{"compound": "rhombohedral ordered YSc0.5Ga0.5N2", "space_group": "R3m", "system": "(11-20) face, 8.2 Å thick layer", "method": "HSE06+D3(BJ)", "electron affinity [eV]": 1.94}